DFT results

At the r2SCAN meta-GGA level, an Co atom dissolved interstitially in amorphous Ge2As3Se5 (defect charge 0, ensemble average over cells) (remark: a learned potential made the glass; the guest binds to a flaw of the glass in some cells) shows a q_Bader(Co) at the starting point of migration of 0.41 e, a M_tot at the migration IS of 1 μ_B, a nearest-neighbor distance of Co in the initial state of migration of 2.30 Å and a strain energy of the amorphous host at the initial state of the hop of 1.49 eV. According to r2SCAN ΔSCF on r2SCAN+rVV10 geometries, an O atom (bonded to C, and to Ti of the surface) of intact adsorbed MeCHO on TiO2(001) (anatase, hydroxylated, terminal OH at 4.7 nm⁻²) (θ = 0.78 nm⁻²) (remark: not checked against measurements; the real surface's full reconstruction is left out; at best metastable, as a reacted form is lower) has an initial-state part of the O 1s shift (relative to O bonded to C in gaseous MeCHO) of 1.79 eV. According to DFT-LDA, perovskite-phase CaTiO3 with Ba occupying 1 of the Ca sites and Zr occupying 1 of the Ti sites in 8 formula units (single quasirandom supercell with P1 symmetry at zero stress, pseudocubic axes a, b, c from shortest to longest) (remark: not checked against measurements; the perovskite cell's tilts and polarity may come from its cation order) has a maximum angular distortion of the unit cell from 90° of 0.1 degrees. According to PBEsol on rescaled r2SCAN geometries, a free-standing 0.57 nm diameter [110] nanowire of AuAl2 (Fm-3m) (6 atoms per repeat, as Al4Au2) (remark: partly reconstructed from the ideal cut; run without spin, though it may be magnetic) has a DOS at E_F of 0.364 states/(eV atom). At the HISS level, the nitrogen-vacancy pair (N_O–V_O) in bixbyite indium oxide (spin state with total moment 1 μB for defect charge +2 and 0 μB for defect charge +1, metastable form of the defect at charge +1) (remark: one charge is never the lowest (negative U); the host also self-traps holes; such barriers missed their lab check, and real ones can be far lower) shows a classical h⁺ capture barrier (CCD curve crossing, q_initial = +1) of 0.16 eV and a Marcus barrier for valence-band hole capture by the +1 charge state of 0.10 eV. According to rev-vdW-DF2//r2SCAN+rVV10, the etch step (*Si)3Si(OCH3) + HCl(g) → (*Si)2SiCl(OCH3) + *SiH (HCl breaking the Si-Si back bond) on H-covered Si(111) with one adatom bound to each topmost Si (simulation box with 1.15 nm² in-plane area) (remark: not checked against measurements) has a ΔE_ads prior to reaction (< 0 when bound) of -0.35 eV and an energy change on forming the product from the separated reactants of -0.12 eV. At the r2SCAN meta-GGA level, P42/nmc tetragonal ZrO2, Na on 6.25% of cation sites, compensating O vacancies on 4.69% of O sites (cell and ions relaxed to zero stress, single Zr30Na2O61 SQS cell) (remark: not checked against measurements; the tetragonal cell has distorted in this method) shows a smallest of the three pseudocubic lattice parameters of 5.112 Å, an intermediate pseudocubic lattice parameter of 5.118 Å and a longest pseudocubic lattice constant of 5.176 Å. At the B3LYP-D4/C-PCM level, the aqueous cleavage of the Si-O bond of Si(OH)3-OPO(OH)2 (a cluster model of phosphosilicate glass) by two HF (3 extra explicit H2O, [preassociated etchant] = 1 M, associative mechanism) (remark: this method missed its lab check) shows a rise in G at 25 °C evaluated between the same two points as the ωB97M-V barrier of 39.6 kJ/mol. At the LAK on r2SCAN geometries level, an In atom (neighbours O at 2.07, 2.14, 2.17, 2.22 and 2.34 Å; H at 1.82 Å; nearest metal In at 3.17 Å; 1.82 Å from the defect) at interstitial H (charge -1; as H on metal; nearest metals In at 1.8 Å, In at 1.9 Å, Zn at 2.2 Å, Zn at 3.5 Å and In at 3.5 Å) in amorphous oxide of In and Zn in the atomic ratio 5:1 (remark: such values missed their lab check, which had only other elements; a learned potential made the glass; usually not the lowest form at this charge) shows a nuclear quadrupole interaction constant C_Q(¹¹⁵In) of 142 MHz and an EFG asymmetry parameter η of 0.59. According to HSE06 hybrid DFT, P21/c monoclinic HfO2 with 6.25% Al and 6.25% Gd cation-site substitution and 3.12% compensating O-site vacancies (cell and ions relaxed to zero stress, single Hf28Al2Gd2O62 SQS cell) has a one third of the trace of the static dielectric tensor at fixed strain of 17.2, a smallest principal component of the clamped static dielectric tensor of 15.4, an ε_2^S (static, ε_1^S ≤ ε_2^S ≤ ε_3^S, principal values) of 17.2 and a maximum principal value of the clamped static dielectric tensor (constant strain) of 19.1. At the HSE06 on r2SCAN geometries level, a Ga atom (bonded to 5 O; to 6 O without the defect; 2.34 Å from the defect) at an O vacancy holding one H (charge -1; as H on metal; the missing O was bonded to 2 In, 1 Ga and 1 Zn; nearest metals In at 1.8 Å, Zn at 1.9 Å, Ga at 2.3 Å, In at 2.6 Å and Zn at 3.0 Å) in a-InGaZnO4 (remark: such values missed their lab check; a learned potential made the glass; it may ionize in a larger cell; metals trap two of the electrons, and in HSE06 such forms are almost never as stable as charge +1) shows a C_Q (e²qQ/h) of ⁷¹Ga of 23.1 MHz. At the TASK on r2SCAN+rVV10 geometries level, a short-circuited W(110)/HfO2(001)/W(110) capacitor with a polar Pca2_1 film (8 cation planes thick, bcc W strained to fit the film, abrupt single-domain model, polarization counted from cubic fluorite, with 1 O removed for each outermost cation at its top interface, polarized away from the top interface) (remark: the same calculation in HSE06 missed its lab check) shows an electron Schottky barrier height with polarization pointing away from the interface of 2.17 eV, an electron Schottky barrier height with polarization pointing toward the interface of 2.89 eV, a hole Schottky barrier height with polarization pointing away from the interface of 3.70 eV and a hole Schottky barrier height with polarization pointing toward the interface of 2.99 eV.